Calculated properties

compound & space group & system & method & remark & result \\
\hline
an adlayer of atomic F on W(110) & - & 1.14 nm² cell & r²SCAN+rVV10//rev-vdW-DF2 & - & mean formation energy per adsorbate (0.9 per nm², against F2(g)) -4.14 eV; mean formation energy per adsorbate (2.6 per nm², against F2(g)) -4.22 eV; mean formation energy per adsorbate (5.3 per nm², against F2(g)) -4.23 eV; mean formation energy per adsorbate (7.9 per nm², against F2(g)) -4.23 eV; mean formation energy per adsorbate (10.5 per nm², against F2(g)) -4.21 eV; mean formation energy per adsorbate (14.1 per nm², against F2(g)) -4.14 eV \\
CoAl & Pm-3m, cubic & one Cl atom captured by the Co monovacancy, Cl with 8 Al and 5 Co neighbors & r²SCAN & run without spin, though r2SCAN would give the crystal moments & Bader charge of Cl -1.24 e; Bader volume of Cl 16.5 Å³ \\
bare molybdenum(110) & - & reaction [C4H7O]* + Mo(CO)6 → [C4H7O]Mo(CO)5* + CO at a full inhibitor layer of butanal (bound by butanal → C4H7O* + ½ H2; 5.9 per nm²), 1.54 nm² supercell & rev-vdW-DF2//r²SCAN+rVV10 & not checked against measurements; from a constrained structure, not a true saddle & transition-state energy (relative to the separated reactants) 3.77 eV; activation barrier (from the adsorbed state) 4.16 eV \\
transformation of H2O plus GeF2(GeH3)2 into GeH4 plus GeF2(OH)(GeH3) under aqueous conditions & - & non-ionized species at 1 mol·L⁻¹ in pure water, solvent not modeled explicitly & LC-ωPBE-D3(BJ)/SMD//B3LYP-D4 & checked against only a few measurements & Gibbs energy of reaction at 25 °C -21.0 kJ/mol \\
theta-Al2O3 & - & N_O, most stable configuration of each charge state & DD-r²SCAN & not checked against measurements & relaxation volume (charge +1, Fermi level at the valence band top) 3.9 Å³; relaxation volume (charge +1, Fermi level at the conduction band bottom) 11.1 Å³; slope of the formation energy with tensile biaxial strain in the (001) plane (charge +1, Fermi level at the valence band top) -244 meV/%; slope of the formation energy with tensile strain under uniaxial stress along [100] (charge +1, Fermi level at the valence band top) -142 meV/% \\
RuAl & Pm-3m & free-standing 0.45 nm thick (100) film, 3 atomic layers, both faces Al-terminated, 300 K, current along [010] & RPBE on rescaled r²SCAN geometries & not checked against measurements & ballistic conductance per width 3.63 G₀/nm; ballistic conductance per cross-sectional area 0.621 ×10¹⁵ S/m²; ratio to the bulk's ballistic conductance per area 0.500; ratio to the bulk's conductivity (at the same constant relaxation time) 0.359; share of the ballistic conductance in the majority spin channel 71 % \\
amorphous SiO2 with 4.1 OH per nm² & - & band of the O-H stretch of hydrogen-bonded OH bonded to Si (the higher in wavenumber of 2 such; one mode per cell) at the reacting site before the step O-H* + SiMe2(NMe2)2 → O-SiMe(NMe2)2* + CH4, 1.5 nm² cell & r²SCAN+rVV10 & such values missed their lab check in r2SCAN+rVV10; one small patch, and a learned potential made the glass; rough for a hydrogen-bonded group & anharmonic wavenumber (Morse estimate) 3388 cm-1 \\
gas-phase reaction B(SH)3 → B(SH)2 + SH & - & - & a collision-limit estimate on ωB97M(2)//PBE0-D3(BJ) & not checked against measurements & log10 of an upper bound on the high-pressure rate constant in s⁻¹ (200 °C) -28.7; log10 of an upper bound on the high-pressure rate constant in s⁻¹ (300 °C) -20.5; log10 of an upper bound on the high-pressure rate constant in s⁻¹ (400 °C) -14.8 \\
the aqueous oxidation of the Si-Si bond of SiH3-SiH3 (a cluster model of silicon) by H2O2 with F⁻ & - & 3 further explicit waters, etchant at 1 mol/L, its parts already together, an alternative to the lowest path found, multistep oxidation & LC-ωPBE-D3(BJ)/SMD//B3LYP-D4 & this method missed its lab check & Gibbs energy barrier at 25 °C (largest rise from the reactants or any minimum reached first) 125.2 kJ/mol \\
β-Si3N4(0001) with surface group densities of 6.0 nm⁻² (OH) and 6.0 nm⁻² (NH) & - & reaction O-H* + HfCl4 → O-HfCl3* + HCl, lateral cell area 1.50 nm², under 10 Pa of gas & transition-state theory on optB88-vdW//r²SCAN+rVV10 & r2SCAN+rVV10 missed its lab check on sticking probabilities; a lower path may exist; includes a surface proton's move; the slab has a lower form & log10 of the net rate per site in s⁻¹, ignoring competing reactions (150 °C) -5.9; log10 of the net rate per site in s⁻¹, ignoring competing reactions (250 °C) -2.6; log10 of the net rate per site in s⁻¹, ignoring competing reactions (350 °C) -2.0; log10 of the net rate per site in s⁻¹, ignoring competing reactions (450 °C) -1.8 \\
aqueous cleavage of the Sn-O bond of Sn(OH)3-OGa(OH)2(H2O) (a cluster model of an oxide of In, Ga, Zn or Sn, such as IGZO or ITO) by HCl & - & 3 more waters included explicitly, 1 mol dm⁻³ etchant with its components already associated, metal first takes up the new ligand & LC-ωPBE-D3(BJ)/SMD//B3LYP-D4 & this method missed its lab check; the metal has fewer neighbors than in many solids, so may react far more easily than its film; the metal may hold too few waters; ωB97M-V's barriers on metals are below measured ones; forms with a further bridge, which can be much lower, were left out & Gibbs energy barrier at 25 °C (largest rise from the reactants or any minimum reached first) 48.8 kJ/mol; log10 of the Eyring rate per bond in s⁻¹ (25 °C, 1 mol/L of preassociated etchant) 4.2 \\
model 2 of the a-SiO2/a-InGaZnO4 interface with a nearby O vacancy and added F & - & 1.3 Å from interface 2 on the amorphous InGaZnO4 side & HISS & one site in one model; a lower structure may be missing; not checked against measurements & passivation reaction energy (negative if exothermic) exchanging atoms with F2 molecules (Fermi level at mid-gap of amorphous InGaZnO4) -3.35 eV; passivation reaction energy (negative if exothermic) from HF, releasing 1/2 H2 (Fermi level at mid-gap of amorphous InGaZnO4) -0.31 eV \\